First-principles data

Si3CGe2 in I-4m2, (100) surface, 5.4 Å film / LDA (remark: doubtful: the cell's symmetry or starting geometry may have kept it from a lower structure) / avg. NN distance r$_{NN}$ 2.151 Å / film thickness t from the outermost nuclear positions 4.670 Å / shortest interatomic distance 1.858 Å
ordered In$_{0.8}$Ga$_{0.2}$P$_{0.4}$As$_{0.6}$ in Imm2, No. 44, (100) face, 8.5 Å thick layer / PBE / avg. NN distance r$_{NN}$ 2.558 Å / film thickness t from the outermost nuclear positions 7.033 Å / shortest interatomic distance 2.468 Å
AgCuI$_{2}$ in P3m1, No. 156, (11$\bar{2}$0) face, 8.6 Å thick layer / PBEsol / avg. NN distance r$_{NN}$ 2.578 Å / film thickness t from the outermost nuclear positions 7.353 Å / shortest interatomic distance 2.478 Å
LaLuS3 in P21/m, (100) surface, 6.9 Å film / PBE / avg. NN distance r$_{NN}$ 2.640 Å / film thickness t from the outermost nuclear positions 6.228 Å / shortest interatomic distance 2.498 Å